## bare (0001)-oriented β-Si3N4 surface, O atom (in CHO; bonded to C, and to Si of the surface) of reacted HCOOH (split into OH (on Si) and CHO (on N and Si)), coverage 0.67 per nm²
r2SCAN on r2SCAN+rVV10 geometries results
remark: the surface is metastable, as it has a lower form; other products may be lower
Bader charge of O (ground state): -1.35 e

## monoclinic hafnium dioxide, (Li(i)–La(Hf)) defect complex, charge 0
r2SCAN meta-GGA results
Bader charge of O (one atom 1.0 Å from the defect's centre): -1.33 e
Bader charge of O (one atom 2.2 Å from the defect's centre): -1.34 e
Bader charge of O (one atom 2.3 Å from the defect's centre): -1.34 e
Bader charge of O (mean over 2 atoms 2.6 Å from the defect's centre): -1.30 e
Bader charge of Hf (one atom 2.7 Å from the defect's centre): 2.60 e
Bader charge of Hf (one atom 2.9 Å from the defect's centre): 2.62 e

## monoclinic ZrO2 [P21/c], Y on Zr's site next to a vacancy of O, charge -1, on the O site with 3 Zr at 2.05 to 2.16 Å
r2SCAN meta-GGA results
remark: the vacancy's electrons may be shared out unevenly
Bader charge of O (one atom 2.2 Å from the defect's centre): -1.39 e
Bader charge of O (one atom 2.3 Å from the defect's centre): -1.33 e
Bader charge of O (one atom 2.4 Å from the defect's centre): -1.33 e
Bader charge of O (one atom 2.7 Å from the defect's centre): -1.38 e
Bader charge of Zr (one atom 2.7 Å from the defect's centre): 2.15 e
Bader charge of O (one atom 2.9 Å from the defect's centre): -1.37 e

## hydroxyl-covered (0001) face of alpha-Al2O3 bearing 15.3 bridged OH groups per square nanometre, surface O atom (bonded to 2 Al, and to Al of the adsorbate; level with the adsorbate-free surface's top heavy atom) beside the adsorbed product of the step O-H* + AlMe2(OiPr) → O-AlMe(OiPr)* + CH4, coverage 0.73 per nm²
r2SCAN on r2SCAN+rVV10 geometries results
remark: the product may have lower forms
Bader charge of O (ground state): -1.66 e
Bader charge of O (with the core hole, counting its charge): -0.93 e